Computed values

Calculations on Fe3CoB4 (space group Pm, no. 6) (+3% uniaxial deformation along [010], cell otherwise fixed) with DFT-PBE (remark: doubtful) yield an elastic strain energy of 9.445 meV atom⁻¹.